Simulation summary

Li2HgI4 [I-42m] (at 0.5 GPa) was studied in HSE06, where its calculated smallest direct gap equals 3.046 eV.

Within HSE06, CaCl2 [Pbcn] is found to have a calculated smallest direct gap of 6.989 eV. In experiments on CaCl2 (Pnnm), the band gap is 10.5 eV (single crystal, XPS and quantum yield).

Within HSE06, LiYSSe [R3m] is found to have a calculated smallest direct gap of 3.787 eV.

Within HSE06, Pb3SSe2 [P-3m1] is found to have a calculated smallest direct gap of 0.830 eV.

Ir4P4Te3S [R3] (+3% biaxial strain in the (0001) plane, other dimensions held) was studied in r²SCAN+D3(BJ), where its calculated smallest direct gap equals 1.468 eV.

Within HISS, ZrSnO4 [P21/c] is found to have a calculated smallest direct gap of 5.372 eV.

ZnS [R3m] (on the lattice of ZnSe) was studied in DSH, where its calculated smallest direct gap equals 3.223 eV. As measured, ZnS (sphalerite, F-43m) has a band gap of 3.8 eV (p-type).

Within r2SCAN, MgCd2S3 [P-3m1] (-0.5% biaxial strain in the (0001) plane) is found to have a calculated smallest direct gap of 1.980 eV.

Within optB86b-vdW, Rb2H2Te [C2/c] is found to have a calculated smallest direct gap of 3.111 eV.

Cs2NaAlF6 [Fm-3m] was studied in PBEsol, where its calculated smallest direct gap equals 6.996 eV.

Within r²SCANh, NbRhSn [F-43m] is found to have a calculated smallest direct gap of 1.640 eV.

BaPbTi2O6 [P4mm] was studied in HSE06, where its calculated smallest direct gap equals 3.929 eV.